Simulation summary

At the r²SCAN level, Ba$_{2}$BiO$_{6}$Sb (C2/m, #12) (remark: without LO-TO splitting) shows a highest zone-center phonon of 684 cm-1. According to r²SCAN, zinc tetracyanoplatinate (P4$_{2}$/mcm, #132) (remark: without LO-TO splitting) has a highest zone-center phonon of 2292 cm-1. According to r²SCAN, BiLaNb$_{2}$O$_{8}$ (P2, #3) (remark: without LO-TO splitting) has a highest zone-center phonon of 763 cm-1. According to PBEsol, caesium phosphate (R3m, #160) (remark: without LO-TO splitting) has a highest zone-center phonon of 965 cm-1.